First-principles data

formula & method & remark & defect formation energy in the neutral charge state, with the chemical potential set by F2 gas [eV] \\
\hline
an adatom of F on free-standing monolayer WS2 (2H) under 4% biaxial tension & r2SCAN+rVV10 & not checked against measurements & -0.51 \\